N12 run on Ti₅Pd₃ (1 1 0) (P4/mmm), thickness t = 4.1 Å finished: WF = 3.5 eV
r2SCAN run on RuNiCuAl₂ (1 1 0) (I4mm), thickness t = 8.4 Å finished: average nearest-neighbor distance = 2.457 Å, film thickness t from the outermost nuclear positions = 6.403 Å, minimum distance between any two atoms = 2.357 Å